| Crystal | Symmetry | Case | Functional | Remark | Result |
|---|---|---|---|---|---|
| a-SiO2 with 4.1 F atoms/nm² | - | etch step (*O)3SiF + HCl(g) → (*O)2SiClF + *OH (HCl breaking the Si-O back bond), at the Si that starts bonded to F at 1.56, O at 1.61, O at 1.62 and O at 1.64 Å, whose 1.64 Å bond breaks, 1.45 nm² cell | RPBE//r²SCAN+rVV10 | r2SCAN+rVV10 missed its lab check on barriers; one patch of a glass that a learned potential made; one site of one small amorphous model; the surface is metastable, as it has a lower form | activation barrier (from the adsorbed state) 1.46 eV; transition-state energy (relative to the separated reactants) 1.55 eV; reverse barrier 2.25 eV; overall barrier (largest rise from any state to a later one) 1.55 eV |
| reaction ZrI* + H* → Zr* + HI* on Si-terminated ZrSi2(021) (axes c < a < b) | - | - | harmonic transition-state theory on r²SCAN+rVV10//rev-vdW-DF2 | the same calculation in rev-vdW-DF2 missed its lab check on barriers; the path's real top is probably higher; probably too high; only an estimate, as no saddle converged | log10 of the forward rate constant in s⁻¹ (200 °C, per site at unit coverages) -15.2; log10 of the forward rate constant in s⁻¹ (300 °C, per site at unit coverages) -10.0; log10 of the forward rate constant in s⁻¹ (400 °C, per site at unit coverages) -6.3; log10 of the backward rate constant in s⁻¹ (300 °C, per site at unit coverages) 12.5 |
| O vacancy near the interface of SiO2 on Si0.75Ge0.25(001) strained to Si | - | 0.1 Å into the amorphous SiO2 from interface 1, total charge +1, reaction: Si-H-Si → Si-Si + H on a nearby anion | HISS | one path at one site in one model; more than one step, with one saddle converged; not checked against measurements | forward barrier 2.07 eV; reverse barrier 1.26 eV |
| a-InZnO (In:Zn = 1:3) | - | O atom (bonded to 2 In and 2 Zn; 2.65 Å from the defect) at an O vacancy holding one H (charge +1; as H on metal; the missing O was bonded to 1 In and 3 Zn; nearest metals Zn at 1.7 Å, Zn at 2.2 Å, In at 2.2 Å, Zn at 2.5 Å and Zn at 3.2 Å) | LAK on r²SCAN geometries | such values missed their lab check; a learned potential made the glass | quadrupole coupling C_Q of ¹⁷O 1.44 MHz |
| Ru(0001)-(1×1)-H with H in all fcc hollows | - | surface Ru atom (bonded to 2 H and 9 Ru, and to C of the adsorbate; 0.1 Å above the adsorbate-free surface's top heavy atom) beside intact adsorbed C2H2, coverage 0.99 per nm² | r²SCAN ΔSCF on r²SCAN+rVV10 geometries | at best metastable, as a reacted form is lower; a bond of the surface opens | core-level Ru 3d5/2 binding energy (from the Fermi level, calibrated to one measured line) 279.99 eV; core-level Ru 3d5/2 binding-energy shift (relative to the substrate's own line) 0.00 eV; initial-state part of the Ru 3d5/2 shift (relative to the substrate's own line) -0.04 eV; final-state (screening) part of the Ru 3d5/2 shift (relative to the substrate's own line) 0.04 eV |
| clean Cu(111) | - | reaction Br* + H* → HBr (ligand's removal by adsorbed hydrogen; following HBr → Br* + H*), 0.88 nm² cell | r²SCAN+rVV10 | - | zero-point correction to the reaction energy (to the separated products) -0.02 eV |
| BN | F-43m | Fe on B's site, charge -1, spin 2, about D2d symmetry | r²SCAN on HSE06 geometries | - | net spin on all the B atoms 0.18 electrons; net spin on all the Fe atoms 3.21 electrons; net spin on all the N atoms 0.61 electrons |
| PtAl2 | Fm-3m | Cl migration by the interstitial mechanism, at rest Cl takes a site of Pt and pushes that atom out, under 1 bar each of HCl and H2, as if the solution stayed dilute and no compound formed | RPBE + harmonic transition-state theory on rescaled r²SCAN geometries and vibrations | not checked against measurements; the lowest interstitial has a host atom off its site, which may take a high barrier to reach; in the undisturbed crystal it would dissolve less, bind to vacancies much more strongly and perhaps move faster; an unconverged hop may be higher; reaching this path from the most stable site may cost more | log10 of the permeability in atoms/(m s) (100 °C) -31.9; log10 of the permeability in atoms/(m s) (400 °C) -9.7; log10 of the permeability in atoms/(m s) (800 °C) 0.7 |
| TiSi2 (titanium silicide) | Fddd | randomly distributed Zr_Ti substitutional defects, 6.2 per 100 lattice sites, or 19% of the Ti sites | GGA-PBEsol | - | density of states at the Fermi level 0.38 states/(eV atom) |
| MoP | P-6m2 | O migration by the interstitial mechanism, in the fastest direction, nearly isotropic, under 1 bar each of H2O and H2, as if the solution stayed dilute and no compound formed | RPBE + harmonic transition-state theory on rescaled r²SCAN geometries and vibrations | not checked against measurements | log10 of the permeability in atoms/(m s) (100 °C) -47.9; log10 of the permeability in atoms/(m s) (400 °C) -17.3; log10 of the permeability in atoms/(m s) (800 °C) -2.9 |
| gas-phase dissociation GaBr3(NCMe) → GaBr2(NCMe) + Br | - | NCMe: acetonitrile | CCSD(T)//ωB97X-D3(BJ) | not checked against measurements | bond dissociation energy at 0 K 3.80 eV |
| bare Au(111) surface | - | ordered monolayer of the amine C8H19N (R-NH2 → RNH2*, R = octyl), 5.49 molecules per nm², 2 per cell | r²SCAN+rVV10 on rev-vdW-DF2 geometries | this kind of calculation missed its lab check; such changes were mostly too negative; without the herringbone reconstruction; not every molecule is bonded to the surface | change in work function on coating -2.11 eV |